Simulation summary

| compound | space group | system | functional | remark | result |
|---|---|---|---|---|---|
| trigonal VTa₄CN₄ | No. 156 | - | PBEsol | doubtful | resistivity from phonons at 300 K (along c) 254.6 μΩ cm |
| Pt4SeS3 | I-42m | - | PET-OMAD-S (machine-learned potential) | - | formation energy -0.40 eV per atom |
| orthorhombic PbSi₄C₅ | No. 44 | - | r2SCAN | - | lowest optical phonon at the zone centre (negative if imaginary) 124.1 cm⁻¹; mean lattice thermal conductivity at 300 K 112.8 W/(m K); mean lattice thermal conductivity at 300 K with a single isotope of each element 121.0 W/(m K) |
| rhombohedral BiOsBa₂O₆ | No. 148 | - | r2SCAN | not the ground state | largest spin moment on one atom 1.629 μB |
| TaNbV2O10 | Amm2 | - | PBEsol | without LO-TO splitting | highest zone-center phonon 984 cm⁻¹ |
| AuCuIn2Se4 | I-4 | - | SevenNet-l3i5 (machine-learned potential) | without LO-TO splitting | highest zone-center phonon 190 cm⁻¹ |
| TaZr2Mn | Immm | on the lattice of TaNb2Mn | r2SCAN | without LO-TO splitting | highest zone-center phonon 287 cm⁻¹ |
| monoclinic AlIn₃N₃As | No. 8 | - | optB86b-vdW | doubtful: it includes the strain energy of another functional's geometry | formation energy -0.23 eV per atom |
| tetragonal Tl₂SeI₄ | No. 139 | - | r2SCAN | - | formation energy -0.54 eV per atom |
| orthorhombic AlGaCaSe₄ | No. 63 | - | r²SCAN+rVV10 | - | electron effective mass 0.45 electron masses |
| Cd2SnO4 | Pbam | +2.25% uniaxial strain along [001] | r2SCAN | - | lowest optical phonon at the zone centre (negative if imaginary) 78.47 cm⁻¹; mean lattice thermal conductivity at 300 K 6.080 W/(m K); mean lattice thermal conductivity at 300 K with a single isotope of each element 6.136 W/(m K) |
| orthorhombic NiPt₂Sc | No. 65 | - | PBEsol | - | density of states within about 0.4 eV of the Fermi level 0.729 states/eV per atom; spin polarisation near the Fermi level -21.00 %; largest spin moment on one atom 0.382 μB |
| monoclinic Sb₄Se₄TeS | No. 10 | -0.5% (001) biaxial strain | r²SCAN+D3(BJ) | - | computed smallest direct gap 0.279 eV |
| MgScAgNi | F-43m | - | HSE06 | - | lowest optical phonon at the zone centre (negative if imaginary) 84.86 cm⁻¹ |
| orthorhombic BiSbOSe₂ | No. 36 | - | r2SCAN | - | density 6.917 g/cm³; mean distance to the nearest neighbour 2.458 Å; lattice constant a 3.908 Å; lattice constant b 16.49 Å; lattice constant c 7.518 Å; mean distance from Bi to its nearest neighbour 2.281 Å |
| orthorhombic Zr₂LuY₃P₆ | No. 38 | - | r2SCAN | - | mean distance from Lu to its 6 nearest neighbours 2.758 Å |